{"formula": "cubic SrTiO3", "sg": "Pm-3m", "case": "Br on O's site", "xc": "DD-RSH-CAM", "distance from the Br atom to its nearest neighbour, Ti (charge +1) [Å]": 2.39, "displacement of the Br atom from the lattice site (charge +1) [Å]": 0.32}